Simulation summary

DFT-r2SCAN predicts that orthorhombic Ca$_2$ZnGe (Amm2) has an atomic volume of 25.6 Å³ per atom.